Calculated properties

| Formula | Symmetry | Case | Theory | Remark | Principal ¹¹⁵In hyperfine value (smallest in size) [MHz] | Principal ¹¹⁵In hyperfine value (middle in size) [MHz] | Principal ¹¹⁵In hyperfine value (largest in size) [MHz] |
|---|---|---|---|---|---|---|---|
| bixbyite In2O3 | Ia-3 | Ge on In's site next to N on O's site, charge +1, spin 1/2, on the In site with 6 O at a mean 2.18 Å, about C1 symmetry, nucleus: In with 5 O at 2.10 to 2.26 Å and 1 N at 2.50 Å, 2.5 Å from the atom with the most spin | HSE06 hybrid DFT | this charge is never the stable one; the isotropic part lacks core polarization | -170 | -207 | -210 |
| Ga1 In1 O4 Zn1 | P2/m | Zn antisite on the Ga site (Zn_{Ga}), Ga and Zn ordered in rows, charge 0, spin 1/2, about Cs symmetry, nucleus: In with 6 O at 2.15 to 2.25 Å, 3.15 Å from the atom with the most spin | HSE06 hybrid DFT | the isotropic part lacks core polarization | -12.3 | -12.5 | -13.6 |